Calculated properties

According to r²SCAN+U, MgCrF5 (space group P21/c) has an energy above the hull (EAH) of 55 meV per atom and a mass density of 3.44 g/cm3.